Calculated properties

We ran DFT-r2SCAN on MgCuAu2 (P4/mmm) and found that its states at the Fermi level is 0.29 per eV per atom.